Calculated properties

ordered Cd$_{0.5}$Mg$_{0.5}$S$_{0.5}$Se$_{0.5}$ (P3m1), -0.75% biaxial strain in the (0001) plane by DFT (PBE) => strain normal to the (0001) plane 0.655 %
Nb2W3 (Fmmm) by DFT (PBEsol) => volume 16.3 Å³ per atom